First-principles data

With r2SCAN with HSE06 band edges, we obtain for a V_Sn center in Ge1 Mg2 N4 Sn1 [#31] (remark: further charges may be stable) a number of unpaired electrons per defect of charge -2 of 2.
With r2SCAN+rVV10 with HSE06 band edges, we obtain for K vacancy in KDyS2 [R-3m] a number of unpaired electrons per defect of charge +1 of 0.00, a number of unpaired electrons per defect of charge 0 of 1 and a number of unpaired electrons per defect of charge -1 of 0.00.
With r2SCAN with HSE06 band edges, we obtain for an Al_Sn center in O8 Sn3 Ti1 [#71] (site multiplicity 2, Wyckoff letter b, coordinates 0, 0.5, 0.5) a number of unpaired electrons per defect of charge +1 of 0.00, a number of unpaired electrons per defect of charge 0 of 1 and a number of unpaired electrons per defect of charge -1 of 0.00.
Calculations on a V_Y center in Ca1 O6 Y2 Zr1 [#146] (site at 0 0 0.72, multiplicity 3, Wyckoff letter a) with r2SCAN with HSE06 band edges yield a number of unpaired electrons per defect of charge +1 of 0.00, a number of unpaired electrons per defect of charge 0 of 1, a number of unpaired electrons per defect of charge -1 of 0.00, a number of unpaired electrons per defect of charge -2 of 1 and a number of unpaired electrons per defect of charge -3 of 0.00.
Calculations on interstitial Se in Zn3In2Se6 [R3] with r2SCAN+rVV10 with HSE06 band edges yield a number of unpaired electrons per defect of charge +2 of 0.00, a number of unpaired electrons per defect of charge +1 of 1 and a number of unpaired electrons per defect of charge 0 of 0.00.
With r2SCAN with HSE06 band edges, we obtain for a Be_Si center in chalcopyrite-type BeSiP2 (remark: further charges may be stable) a number of unpaired electrons per defect of charge 0 of 0.00, a number of unpaired electrons per defect of charge -1 of 1 and a number of unpaired electrons per defect of charge -2 of 0.00.
With r2SCAN+rVV10 with HSE06 band edges, we obtain for a N_Se center in hafnium triselenide [#11] (site multiplicity 2, Wyckoff letter e, coordinates 0.61 0.25 0.83) a number of unpaired electrons per defect of charge 0 of 1 and a number of unpaired electrons per defect of charge -1 of 0.00.
With r2SCAN with HSE06 band edges, we obtain for a Cl_O center in hexagonal yttrium oxysulphide [#164] a number of unpaired electrons per defect of charge +1 of 0.00, a number of unpaired electrons per defect of charge 0 of 1 and a number of unpaired electrons per defect of charge -1 of 0.00.
With r2SCAN with HSE06 band edges, we obtain for a C_O center in CdSO4·H2O [#14] (site multiplicity 4, Wyckoff letter e, coordinates 0.11 0.74 0.61) a number of unpaired electrons per defect of charge +2 of 0.00, a number of unpaired electrons per defect of charge +1 of 1, a number of unpaired electrons per defect of charge 0 of 0.00, a number of unpaired electrons per defect of charge -1 of 1 and a number of unpaired electrons per defect of charge -2 of 0.00.
Calculations on a V_Zn center in Mg1 S3 Zn2 [#44] with r2SCAN with HSE06 band edges (remark: further charges may be stable) yield a number of unpaired electrons per defect of charge +2 of 0.00, a number of unpaired electrons per defect of charge 0 of 0.00, a number of unpaired electrons per defect of charge -1 of 1 and a number of unpaired electrons per defect of charge -2 of 0.00.
With r2SCAN with HSE06 band edges, we obtain for Nb on W's site in double perovskite Ba2MgWO6 [Fm-3m] (remark: further charges may be stable) a number of unpaired electrons per defect of charge 0 of 1 and a number of unpaired electrons per defect of charge -1 of 0.00.
Calculations on a Li_Be center in Be2 Cd1 Se3 [#43] (site at 0 0 0.5, multiplicity 8, Wyckoff letter a) with r2SCAN with HSE06 band edges (remark: further charges may be stable) yield a number of unpaired electrons per defect of charge 0 of 1 and a number of unpaired electrons per defect of charge -1 of 0.00.
With r2SCAN with HSE06 band edges, we obtain for Ti on Zr's site in Pb2ZrTiO6 [P4mm] (remark: further charges may be stable) a number of unpaired electrons per defect of charge +4 of 0.00, a number of unpaired electrons per defect of charge 0 of 0.00 and a number of unpaired electrons per defect of charge -1 of 1.
Calculations on Li on Zn's site in spinel ZnGa2O4 [Fd-3m] with r2SCAN with HSE06 band edges yield a number of unpaired electrons per defect of charge +1 of 0.00, a number of unpaired electrons per defect of charge 0 of 1 and a number of unpaired electrons per defect of charge -1 of 0.00.
Calculations on an As_i center in Al1 As8 Ga7 [#216] with r2SCAN with HSE06 band edges yield a number of unpaired electrons per defect of charge +1 of 0.00, a number of unpaired electrons per defect of charge 0 of 1 and a number of unpaired electrons per defect of charge -1 of 0.00.
With r2SCAN with HSE06 band edges, we obtain for Mo on As's site in AlAsO4 [P3121] a number of unpaired electrons per defect of charge +1 of 0.00 and a number of unpaired electrons per defect of charge 0 of 1.
With r2SCAN+rVV10 with HSE06 band edges, we obtain for a Cl_S center in molybdenum disulphide [#194] (remark: further charges may be stable; The perfect crystal gains by a distortion that a defect or a carrier set off in another calculation, so it is probably unstable at 0 K, and these numbers are for the undistorted form) a number of unpaired electrons per defect of charge +1 of 0.00 and a number of unpaired electrons per defect of charge 0 of 1.
With r2SCAN with HSE06 band edges, we obtain for a F_O center in monocalcium aluminate [#14] (site multiplicity 4, Wyckoff letter e, coordinates 0.49 0.66 0.56) a number of unpaired electrons per defect of charge +1 of 0.00, a number of unpaired electrons per defect of charge 0 of 1 and a number of unpaired electrons per defect of charge -1 of 0.00.
With r2SCAN with HSE06 band edges, we obtain for Al on Mg's site in SrMg3TiN4 [I41/a] (site 16f at 0.02 0.41 0.06) a number of unpaired electrons per defect of charge +1 of 0.00, a number of unpaired electrons per defect of charge 0 of 1 and a number of unpaired electrons per defect of charge -1 of 0.00.
With r2SCAN with HSE06 band edges, we obtain for a v_Cd center in brannerite-type cadmium metavanadate a number of unpaired electrons per defect of charge +4 of 0.00, a number of unpaired electrons per defect of charge +3 of 1, a number of unpaired electrons per defect of charge +2 of 2 and a number of unpaired electrons per defect of charge -2 of 0.00.
With r2SCAN with HSE06 band edges, we obtain for a Cl_O center in samarium oxyfluoride [#166] a number of unpaired electrons per defect of charge +1 of 0.00, a number of unpaired electrons per defect of charge 0 of 1 and a number of unpaired electrons per defect of charge -1 of 0.00.
Calculations on a W_Bi center in Aurivillius-phase Bi2W2O9 [#60] with r2SCAN with HSE06 band edges (remark: further charges may be stable) yield a number of unpaired electrons per defect of charge +3 of 0.00 and a number of unpaired electrons per defect of charge +2 of 1.
With r2SCAN with HSE06 band edges, we obtain for a S_O center in tetragonal BTO [#99] (site multiplicity 1, Wyckoff letter b, coordinates 0.5, 0.5, 0.04) (remark: By its imaginary polar vibration the perfect crystal would distort at 0 K, and these numbers are for the undistorted form) a number of unpaired electrons per defect of charge +3 of 1, a number of unpaired electrons per defect of charge +2 of 0.00 and a number of unpaired electrons per defect of charge 0 of 0.00.
Calculations on a Cl_O center in lanthanum selenite [#62] (multiplicity 4, Wyckoff letter c, fractional position 0.16, 0.25, 0.07) with r2SCAN with HSE06 band edges yield a number of unpaired electrons per defect of charge +1 of 0.00, a number of unpaired electrons per defect of charge 0 of 1 and a number of unpaired electrons per defect of charge -1 of 0.00.
With r2SCAN with HSE06 band edges, we obtain for an O_Cl center in Ca2 Cl1 O4 V1 [#57] a number of unpaired electrons per defect of charge +2 of 1, a number of unpaired electrons per defect of charge +1 of 0.00, a number of unpaired electrons per defect of charge 0 of 1 and a number of unpaired electrons per defect of charge -1 of 0.00.
Calculations on a V_O center in thulium oxyiodide [#129] with r2SCAN+rVV10 with HSE06 band edges (remark: further charges may be stable) yield a number of unpaired electrons per defect of charge +2 of 0.00, a number of unpaired electrons per defect of charge +1 of 1 and a number of unpaired electrons per defect of charge 0 of 0.00.
With r2SCAN with HSE06 band edges, we obtain for a C_N center in Ca1 Mg3 N4 Si1 [#88] (crystallographic site 16f, atomic coordinates (0.05, 0.43, 0.7)) a number of unpaired electrons per defect of charge +1 of 2, a number of unpaired electrons per defect of charge 0 of 1 and a number of unpaired electrons per defect of charge -1 of 0.00.
Calculations on a N_O center in rubidium dihydrogen phosphite [#14] (site multiplicity 4, Wyckoff letter e, coordinates 0.33 0.13 0.76) with r2SCAN with HSE06 band edges yield a number of unpaired electrons per defect of charge +3 of 0.00, a number of unpaired electrons per defect of charge +1 of 0.00, a number of unpaired electrons per defect of charge 0 of 1 and a number of unpaired electrons per defect of charge -1 of 0.00.
Calculations on an Al_Ti center in O4 Sn1 Ti1 [#109] with r2SCAN with HSE06 band edges (remark: further charges may be stable) yield a number of unpaired electrons per defect of charge 0 of 1 and a number of unpaired electrons per defect of charge -1 of 0.00.
With r2SCAN with HSE06 band edges, we obtain for B on Si's site in Al4SiO8 [C2/m] a number of unpaired electrons per defect of charge +1 of 0.00, a number of unpaired electrons per defect of charge 0 of 1 and a number of unpaired electrons per defect of charge -1 of 0.00.
With r2SCAN with HSE06 band edges, we obtain for a Li_Mg center in F5 Ga1 Mg1 [#20] (remark: further charges may be stable) a number of unpaired electrons per defect of charge 0 of 1 and a number of unpaired electrons per defect of charge -1 of 0.00.
With r2SCAN with HSE06 band edges, we obtain for a V_H center in Al1 H6 K2 Li1 [#166] (Wyckoff position 18h (0.14, 0.86, 0.46)) a number of unpaired electrons per defect of charge +1 of 0.00 and a number of unpaired electrons per defect of charge 0 of 1.